compound; symmetry; theory; remark; result
Cu(100) [Fm-3m]/HfO2(100) [Pca21] interface; -; r2SCAN+rVV10; this method failed a lab check: work of separation; work of separation W_sep 1.14 J/m^2
cubic Ca3AsCl3; Pm-3m; derived from HSE06 and from an estimate of the branch point (r2SCAN); -; shifted branch-point energy relative to the valence band maximum 0.753 eV
Sr3BiN(110) [Pm-3m] covered by LaRh2(110) [Fd-3m]; -; r2SCAN+rVV10 with HSE06 band edges; this method failed a lab check: a barrier's change between two metals on one substrate; n-type barrier height 0.321 eV
Bi4Ge3O12(100) [I-43d]/Si(100) [Fd-3m], coincidence cell 2; -; r2SCAN+rVV10 with HSE06 band edges; -; "VBO (Bi4Ge3O12 relative to Si) -2.41 eV; CBO (Bi4Ge3O12 relative to Si) 1.06 eV"
AlN(0001)A [P63mc]/InS(101) [Pnnm]; -; r2SCAN+rVV10 with HSE06 band edges; -; "VBO (AlN relative to InS) -1.33 eV; CBO (AlN relative to InS) 2.43 eV"
Cmcm ZrTe5(021) on F-43m BAs(110); -; r2SCAN+rVV10; this method failed a lab check: work of separation; work of separation W_sep 0.573 J/m^2
Fm-3m NdS(100) on P63/mmc WSe2(0001); -; r2SCAN+rVV10; this method failed a lab check: work of separation; work of separation W_sep 0.545 J/m^2
F-43m InP(110) on Fd-3m Ge(110), fit 3; -; r2SCAN+rVV10; -; "work of separation W_sep 1.55 J/m^2; minimum atom–atom distance between film and substrate 2.37 Å; interface dipole -0.00339 eV"